crystal; symmetry; method; remark; result
tetragonal HfO2(001) on MgTiO3(0001), lattice match 4; -; r2SCAN+rVV10 with HSE06 band edges; -; "valence band discontinuity ΔEv (positive if higher in the film) -0.388 eV; conduction band discontinuity ΔEc (positive if higher in the film) 0.650 eV"
SiO2(001) [P41212] on SnO2(100); -; r2SCAN+rVV10 with HSE06 band edges; -; "valence band discontinuity ΔEv (positive if higher in the film) 0.0324 eV; conduction band discontinuity ΔEc (positive if higher in the film) 4.74 eV"
Fm-3m Au(111) on P-3m1 CaMg2N2(0001); -; r2SCAN+rVV10; this method failed a lab check: work of separation; work of separation per unit area 1.35 J m⁻²
ML α-In2Se3 (octahedral In down) supported on VTe2; -; r2SCAN+rVV10; -; "work of separation without relaxation 0.267 J m⁻²; interface distance d 3.56 Å; WF of the contact 4.83 eV; vacuum level shift on adding the 2D layer -0.876 eV"
CoSi2(111) grown on TiS2(0001); -; r2SCAN+rVV10; -; "shortest interatomic distance across the interface 2.29 Å; interface dipole -0.791 eV"
BiCuOTe (bismuth copper oxytelluride); P4/nmm; r2SCAN+rVV10; -; "modulus of elasticity in shear 27 GPa; Young's modulus (Y) 73 GPa"
Ca6TiO8; Fm-3m; evGW0; -; theoretical electronic band gap 6.59 eV
NaInSe2(10-14) grown on Zn2SnO4(010) [spinel (110)]; -; r2SCAN+rVV10; -; "work of separation per unit area 1.41 J m⁻²; shortest interatomic distance across the interface 2.16 Å; interface dipole -0.660 eV"
TiP2S6(110) covered by Y4C5(010); -; r2SCAN+rVV10 with HSE06 band edges; this method failed a lab check: a barrier's change between two metals on one substrate; "n-SBH 0.363 eV; p-SBH 1.96 eV"
Fm-3m CaS(100) on P4/nmm LiOH(001); -; r2SCAN+rVV10; -; "work of separation per unit area 0.396 J m⁻²; shortest interatomic distance across the interface 2.10 Å; interface dipole 1.51 eV"
Ni2MnTe3; P21/m; r²SCAN; -; enthalpy of formation -0.29 eV per atom
SrAu2Al2; I4/mmm; r²SCAN; -; bulk modulus B0 77 GPa
Im-3m Nb(110) on Ibam SiSe2(010); -; r2SCAN+rVV10; -; "shortest interatomic distance across the interface 2.45 Å; interface dipole -0.205 eV"
junction between In0.125Al0.5625Ga0.3125N and GaN (substrate: ZnO(10−10)); -; HSE06 + spin-orbit coupling; this method failed a lab check: barrier for holes; valence band discontinuity ΔEv (positive if higher in the first layer) -0.309 eV
P63/mmc Sr(10-11) on P63/mmc SrAgP(10-10), fit 2; -; r2SCAN+rVV10 with HSE06 band edges; this method failed a lab check: a barrier's change between two metals on one substrate; "n-SBH 0.734 eV; p-SBH 0.209 eV"
Ag(100) grown on MgTa2O6(100); -; r2SCAN+rVV10; this method failed a lab check: work of separation; work of separation per unit area 0.532 J m⁻²
Pm-3m PdCu3(111) on R-3m YOF(0001); -; r2SCAN+rVV10; this method failed a lab check: work of separation; work of separation per unit area 0.510 J m⁻²
Ti5Se4(110) grown on InGaN2(110) [wurtzite (10-10)]; -; r2SCAN+rVV10; this method failed a lab check: work of separation; work of separation per unit area 1.36 J m⁻²
Ti5Si3/Si(110) stack, with In segregated at the interface; -; r2SCAN with HSE06 band edges; this method failed a lab check: a barrier's change on adding atoms; "n-SBH 0.309 eV; p-SBH 0.810 eV"
β-Ga2O3/β-Al0.25Ga1.75O3 on β-In0.25Ga1.75O3(010); -; a dielectric-dependent hybrid + spin-orbit coupling; -; "conduction band discontinuity ΔEc (positive if higher in the second layer) 0.223 eV; theoretical Eg(first layer) 4.86 eV; theoretical Eg(second layer) 5.05 eV"
PdCu3(110) grown on hexagonal GaN(11-20); -; r2SCAN+rVV10; this method failed a lab check: work of separation; work of separation per unit area 1.98 J m⁻²
P4/mbm Mo3B2(100) on Pnma ThS2(100); -; r2SCAN+rVV10; -; "shortest interatomic distance across the interface 2.04 Å; interface dipole -1.42 eV"
SiS2(100) grown on CuGaS2(103); -; r2SCAN+rVV10; -; "work of separation per unit area 0.230 J m⁻²; shortest interatomic distance across the interface 2.33 Å; interface dipole -0.913 eV"
TiSi(110) grown on Ir3Ge7(110); -; r2SCAN+rVV10; -; "work of separation per unit area 2.62 J m⁻²; shortest interatomic distance across the interface 2.39 Å; work function difference (film minus the substrate) -0.685 eV"
Zr3GeO8(101) covered by Al(111); -; r2SCAN+rVV10 with HSE06 band edges; this method failed a lab check: a barrier's change between two metals on one substrate; "n-SBH 1.05 eV; p-SBH 4.67 eV"
Ca4As2O(001) on InAs(110); -; r2SCAN+rVV10 with HSE06 band edges; -; "valence band discontinuity ΔEv (positive if higher in the film) 0.0610 eV; conduction band discontinuity ΔEc (positive if higher in the film) 1.63 eV"
LaSF(001) grown on InGaAs2(100) [zincblende (110)]; -; r2SCAN+rVV10; -; "work of separation per unit area 0.698 J m⁻²; shortest interatomic distance across the interface 2.68 Å; interface dipole -0.229 eV"
Cu2ZnSiS4(010) grown on BaTe2(100); -; r2SCAN+rVV10; -; "work of separation per unit area 0.450 J m⁻²; shortest interatomic distance across the interface 2.53 Å; interface dipole 0.0198 eV"
Cu2GeSe3(010) grown on GaAs(110); -; r2SCAN+rVV10; -; "work of separation per unit area 1.43 J m⁻²; shortest interatomic distance across the interface 2.34 Å; interface dipole 0.409 eV"
NaI(100) grown on HgCdTe2(001) [zincblende (100)]; -; r2SCAN+rVV10; -; "work of separation per unit area 0.339 J m⁻²; shortest interatomic distance across the interface 3.24 Å; interface dipole -0.302 eV"
MgF2(100) on orthorhombic BaTiO3(100), lattice match 2; -; r2SCAN+rVV10 with HSE06 band edges; -; "valence band discontinuity ΔEv (positive if higher in the film) -3.41 eV; conduction band discontinuity ΔEc (positive if higher in the film) 2.70 eV"
Im-3m K(100) on Cmce Ba2PdF6(100); -; r2SCAN+rVV10 with HSE06 band edges; this method failed a lab check: a barrier's change between two metals on one substrate; "n-SBH 1.48 eV; p-SBH 2.54 eV"